First-principles data

DFT-r2SCAN predicts that BaPd3Pt2 in #191 has an incompressibility of 127 GPa.
DFT-r2SCAN gives Hg2O7Os2 in #227 a magnitude of ms(Os) with SOC of 0.94 Bohr magnetons.
DFT-r2SCAN predicts that BiRh2SbTi2 in #6 has a VB1–VB2 splitting of 0.00 eV.
DFT-r2SCAN predicts that F7IPb4 in #63 has an incompressibility of 43 GPa.
r2SCAN+rVV10 predicts that I6Li2Na3Tl in #12 has an energy above the convex hull of 35 meV per atom, a cohesive energy of the solid of 2.75 eV per atom, a volumetric mass density of 4.43 g cm⁻³ and a formation energy with SOC of -1.252 eV per atom.
DFT-HSE06 gives EuFrMo2O8 in #164 a theoretical energy band gap of 3.80 eV.
DFT-r2SCAN gives Nb2PtZn3 in #194 an ε1 at 633 nm of -3.0 and an optical dielectric constant (imaginary part, 633 nm) of 21.
r2SCAN + spin-orbit coupling predicts that tetragonal scheelite LuNbO4 has a magnitude of the valence-band spin splitting of 0.00 meV, a linear spin-splitting coefficient for holes of 0.00 eV Å, a spin-orbit-induced spin splitting in the conduction band of 0.00 meV and a CB spin-splitting coefficient α of 0.00 eV Å.